DFT results

When GaAl$_{2}$P$_{2}$Sb (I$\bar{4}$m2, tetragonal) (under uniaxial strain of -3.6% in the [001] direction) is calculated with PET-MAD-S 1.6+D3(BJ) (machine-learned potential), the E$_{strained}$ − E$_{unstrained}$ is 6.625 meV per atom and the uniaxial stress σ (positive in tension) is -2.456 GPa.
We ran MACE-MPA-0+D3(BJ) (machine-learned potential) on PtN$_{2}$O$_{2}$ (R$\bar{3}$m, rhombohedral) (+3% isotropic strain within the (0001) plane) (remark: doubtful: it relaxed to a cell whose proportions differ from the given one's by over 8%) and found that its E$_{strained}$ − E$_{unstrained}$ is 18.59 meV per atom and its average in-plane stress (tensile positive) is 6.104 GPa.
When Na$_{2}$LiRhH$_{6}$ (P$\bar{3}$m1, trigonal) (-1.6% isotropic strain within the (0001) plane) is calculated with PET-MAD-S 1.6 (machine-learned potential), the E$_{strained}$ − E$_{unstrained}$ is 1.200 meV per atom and the average in-plane stress (tensile positive) is -1.111 GPa.
When GaAlBP$_{3}$ (P3m1, trigonal) (biaxially strained by +1.5% in the (0001) plane, cell otherwise fixed) is calculated with MACE-MPA-0 (machine-learned potential), the E$_{strained}$ − E$_{unstrained}$ is 4.898 meV per atom and the average in-plane stress (tensile positive) is 2.869 GPa.
When Ba$_{2}$Au$_{4}$ZnGaIn$_{2}$ (C222, orthorhombic) (+2% isotropic strain within the (001) plane) is calculated with r2SCAN+SOC, the E$_{strained}$ − E$_{unstrained}$ is 3.325 meV per atom and the average in-plane stress (tensile positive) is 1.080 GPa.
When HfRuI6 (P-31m) (-1.5% biaxial strain in the (0001) plane) is calculated with r2SCAN+D3(BJ), the E$_{strained}$ − E$_{unstrained}$ is 1.347 meV per atom and the average in-plane stress (tensile positive) is -0.420 GPa.
We ran PBEsol on stannite-type copper cadmium tin selenide (-1.2% isotropic strain within the (100) plane) and found that its E$_{strained}$ − E$_{unstrained}$ is 1.289 meV per atom and its average in-plane stress (tensile positive) is -0.729 GPa.
When YNiAuZn (R3m, rhombohedral) (biaxially strained by +2.25% in the (0001) plane, cell otherwise fixed) is calculated with SevenNet-l3i5 (machine-learned potential), the E$_{strained}$ − E$_{unstrained}$ is 13.22 meV per atom and the average in-plane stress (tensile positive) is 4.769 GPa.
We ran PET-MAD-S 1.6 (machine-learned potential) on MgAgCl$_{3}$ (P$\bar{3}$1m, trigonal) (-1.2% isotropic strain within the (11$\bar{2}$0) plane) and found that its E$_{strained}$ − E$_{unstrained}$ is 0.811 meV per atom and its average in-plane stress (tensile positive) is -0.466 GPa.
We ran AM05 on CdInGaSe$_{2}$Te$_{2}$ (C2, monoclinic) (under uniaxial strain of +2.4% in the [001] direction) and found that its E$_{strained}$ − E$_{unstrained}$ is 1.427 meV per atom and its uniaxial stress σ (positive in tension) is 0.673 GPa.
We ran HSE12s on RbTlCuAuI$_{4}$ (C2, monoclinic) (under uniaxial strain of -0.5% in the [100] direction) and found that its E$_{strained}$ − E$_{unstrained}$ is 0.023 meV per atom and its uniaxial stress σ (positive in tension) is -0.067 GPa.
When CsCl-type ruthenium aluminide (+0.5% isotropic strain within the (110) plane) is calculated with PET-MAD-S 1.6 (machine-learned potential), the E$_{strained}$ − E$_{unstrained}$ is 0.795 meV per atom and the average in-plane stress (tensile positive) is 1.892 GPa.
We ran LDA on cubic Cs$_{2}$NaAlF$_{6}$ (+1% isotropic strain within the (001) plane) and found that its E$_{strained}$ − E$_{unstrained}$ is 0.628 meV per atom and its average in-plane stress (tensile positive) is 0.640 GPa.
We ran LDA on As$_{2}$Se$_{3}$ (arsenic selenide) (R$\bar{3}$m, rhombohedral) (+1.2% isotropic strain within the (0001) plane) and found that its E$_{strained}$ − E$_{unstrained}$ is 2.246 meV per atom and its average in-plane stress (tensile positive) is 1.422 GPa.
We ran MACE-MPA-0 (machine-learned potential) on Al$_{3}$InS$_{6}$ (Cm, monoclinic) (biaxially strained by +3% in the (001) plane, cell otherwise fixed) and found that its E$_{strained}$ − E$_{unstrained}$ is 10.58 meV per atom and its average in-plane stress (tensile positive) is 2.018 GPa.
We ran PBEsol on Ca$_{2}$HgF$_{6}$ (Immm, orthorhombic) (-2.4% isotropic strain within the (001) plane) and found that its E$_{strained}$ − E$_{unstrained}$ is 6.730 meV per atom and its average in-plane stress (tensile positive) is -3.400 GPa.
We ran r2SCAN on Y2CN2O2 (P-3m1) (-3% biaxial strain in the (0001) plane) and found that its E$_{strained}$ − E$_{unstrained}$ is 19.41 meV per atom and its average in-plane stress (tensile positive) is -7.543 GPa.
When Cu$_{2}$CdSiS$_{4}$ (Pmn2$_{1}$, orthorhombic) (under uniaxial strain of -0.75% in the [010] direction) is calculated with r2SCAN, the E$_{strained}$ − E$_{unstrained}$ is 0.274 meV per atom and the uniaxial stress σ (positive in tension) is -0.615 GPa.
We ran r2SCAN on indium antimonide-I (under uniaxial strain of -1.2% in the [001] direction) and found that its E$_{strained}$ − E$_{unstrained}$ is 0.578 meV per atom and its uniaxial stress σ (positive in tension) is -0.447 GPa.
When Li4NCl (R-3m) (+1% biaxial strain in the (0001) plane) is calculated with rev-vdW-DF2, the E$_{strained}$ − E$_{unstrained}$ is 0.823 meV per atom and the average in-plane stress (tensile positive) is 1.005 GPa.
We ran PBEsol on In$_{4}$AlGaN$_{6}$ (Pm, monoclinic) (under uniaxial strain of +1% in the [100] direction) and found that its E$_{strained}$ − E$_{unstrained}$ is 0.783 meV per atom and its uniaxial stress σ (positive in tension) is 1.827 GPa.
We ran PET-MAD-S 1.6 (machine-learned potential) on BaSrF2 (R-3m) (+1.5% biaxial strain in the (0001) plane) and found that its E$_{strained}$ − E$_{unstrained}$ is 2.825 meV per atom and its average in-plane stress (tensile positive) is 1.046 GPa.
We ran r2SCAN on MgSnP$_{2}$ (I$\bar{4}$2d, tetragonal) (under uniaxial strain of +3.6% in the [110] direction) and found that its E$_{strained}$ − E$_{unstrained}$ is 7.156 meV per atom and its uniaxial stress σ (positive in tension) is 2.513 GPa.
We ran PBEsol on Cd$_{3}$ZnS$_{3}$Te (Pm, monoclinic) (biaxially strained by +1% in the (010) plane, cell otherwise fixed) and found that its E$_{strained}$ − E$_{unstrained}$ is 2.030 meV per atom and its average in-plane stress (tensile positive) is 1.255 GPa.
We ran r2SCAN on Ta$_{2}$WO$_{8}$ (Cm, monoclinic) (+0.75% isotropic strain within the (001) plane) and found that its E$_{strained}$ − E$_{unstrained}$ is 2.530 meV per atom and its average in-plane stress (tensile positive) is 3.829 GPa.
When LiSr$_{2}$AgO$_{4}$ (P4/mmm, tetragonal) (under uniaxial strain of -3% in the [001] direction) is calculated with r2SCAN+rVV10, the E$_{strained}$ − E$_{unstrained}$ is 6.566 meV per atom and the uniaxial stress σ (positive in tension) is -5.197 GPa.
We ran PBEsol on SrZrO$_{3}$ (SZO) (Pnma, orthorhombic) (+6.75% [010]/[100] shear strain) and found that its E$_{strained}$ − E$_{unstrained}$ is 17.53 meV per atom and its shear stress component is 6.064 GPa.
When Zn$_{2}$SiGeSe$_{6}$ (R3, rhombohedral) ([0001] axis strained by +1.5%, remaining dimensions unchanged) is calculated with rVV10, the E$_{strained}$ − E$_{unstrained}$ is 0.589 meV per atom and the uniaxial stress σ (positive in tension) is 0.523 GPa.
When wurtzite beryllium oxide (-0.75% isotropic strain within the (11$\bar{2}$0) plane) is calculated with Tersoff (force field), the E$_{strained}$ − E$_{unstrained}$ is 1.365 meV per atom and the average in-plane stress (tensile positive) is -3.990 GPa.
We ran r2SCAN on Mg$_{3}$ZnO$_{4}$ (P3m1, trigonal) (-0.75% isotropic strain within the (0001) plane) and found that its E$_{strained}$ − E$_{unstrained}$ is 1.166 meV per atom and its average in-plane stress (tensile positive) is -1.956 GPa.
We ran PBEsol on In$_{2}$C$_{3}$N$_{6}$ (C2/m, monoclinic) (under uniaxial strain of -3% in the [100] direction) and found that its E$_{strained}$ − E$_{unstrained}$ is 2.384 meV per atom and its uniaxial stress σ (positive in tension) is -2.177 GPa.
We ran LDA on wurtzite gallium nitride (P6$_{3}$mc, hexagonal) (+6.75% [11$\bar{2}$0]/[1$\bar{1}$00] shear strain) and found that its E$_{strained}$ − E$_{unstrained}$ is 17.96 meV per atom and its shear stress component is 7.676 GPa.